Al$_2$BNP$_2$ (#8), on the lattice of Ga2BNP2 | r²SCAN | calculated band-gap energy: 0.72 eV